DFT results

1. solid In2(C4H7O3)2(Me)4 (C4H7O3 has SMILES COC(=O)C(C)[O-]), molecular crystal, space group P1, 1 formula unit per primitive cell: r2SCAN+rVV10//rev-vdW-DF2 (remark: the same calculation in rev-vdW-DF2 missed its lab check on differences between like compounds; melting and decomposition are ignored; a very soft mode may overstate the entropy and pressure) decimal logarithm of the saturated vapour pressure in Pa at 25 °C -2.3, decimal logarithm of the saturated vapour pressure in Pa at 75 °C 0.9, decimal logarithm of the saturated vapour pressure in Pa at 125 °C 3.3, sublimation temperature at 1 Torr vapor pressure 372 K
2. solid Hf(C9H19O4Si2)2(OSiMe3)2 (C9H19O4Si2 has SMILES C[Si](C)(C)OC(=O)C=C([O-])O[Si](C)(C)C), molecular solid, C2/c, 2 f.u. per primitive cell, assumed isostructural with the zirconium analogue: PBE0-D4//rev-vdW-DF2 (remark: the same calculation in rev-vdW-DF2 missed its lab check on differences between like compounds; melting and decomposition are ignored; this method overstates metal-organics' vapor pressures, on average over tenfold) decimal logarithm of the saturated vapour pressure in Pa at 25 °C -3.3, decimal logarithm of the saturated vapour pressure in Pa at 100 °C 1.9, decimal logarithm of the saturated vapour pressure in Pa at 150 °C 4.3, decimal logarithm of the saturated vapour pressure in Pa at 200 °C 6.2, sublimation temperature at 1 Torr vapor pressure 378 K
3. solid Tl(diglyme)(hfac), molecular crystal, space group Pnma, Z = 4: rev-vdW-DF2 (remark: this method missed its lab check on differences between like compounds; melting and decomposition are ignored; this method overstates metal-organics' vapor pressures, on average over tenfold; a very soft mode may overstate the entropy and pressure; this functional's sublimation energies depend on the pseudopotentials) decimal logarithm of the saturated vapour pressure in Pa at 25 °C -3.5, decimal logarithm of the saturated vapour pressure in Pa at 75 °C -0.5, decimal logarithm of the saturated vapour pressure in Pa at 125 °C 1.8, decimal logarithm of the saturated vapour pressure in Pa at 175 °C 3.5, sublimation temperature at 1 Torr vapor pressure 408 K
4. solid Ba(C11H21N2)2 (C11H21N2 has SMILES CC(=CC(C)=NC(C)C)[N-]C(C)C), molecular crystal, space group C2/c, 2 formula units per primitive cell, hypothetical packing copied from the Sr analogue: rev-vdW-DF2 (remark: this method missed its lab check on differences between like compounds; melting and decomposition are ignored; this method overstates metal-organics' vapor pressures, on average over tenfold; a very soft mode may overstate the entropy and pressure; this functional's sublimation energies depend on the pseudopotentials) decimal logarithm of the saturated vapour pressure in Pa at 25 °C -6.1, decimal logarithm of the saturated vapour pressure in Pa at 125 °C 0.4, decimal logarithm of the saturated vapour pressure in Pa at 175 °C 2.5, decimal logarithm of the saturated vapour pressure in Pa at 225 °C 4.2, sublimation temperature at 1 Torr vapor pressure 438 K
5. solid In2(tmeda)(Me)6, molecular solid, P21/c, 2 f.u. per primitive cell, assumed isostructural with the gallium analogue: r2SCAN+rVV10//rev-vdW-DF2 (remark: the same calculation in rev-vdW-DF2 missed its lab check on differences between like compounds; melting and decomposition are ignored; the real compound may be bridged, and far less volatile; a very soft mode may overstate the entropy and pressure) decimal logarithm of the saturated vapour pressure in Pa at 75 °C 0.7
6. solid Cr(C10H9)2 (C10H9 has SMILES Cc1cc2cccc[c-]2c1), 2 formula units per primitive cell of the P21/c molecular crystal: r2SCAN-D4//rev-vdW-DF2 (remark: the same calculation in rev-vdW-DF2 missed its lab check on differences between like compounds; melting and decomposition are ignored; this method overstates metal-organics' vapor pressures, on average over tenfold) decimal logarithm of the saturated vapour pressure in Pa at 25 °C -2.3, decimal logarithm of the saturated vapour pressure in Pa at 100 °C 1.5, decimal logarithm of the saturated vapour pressure in Pa at 150 °C 3.3, decimal logarithm of the saturated vapour pressure in Pa at 200 °C 4.7, sublimation temperature at 1 Torr vapor pressure 389 K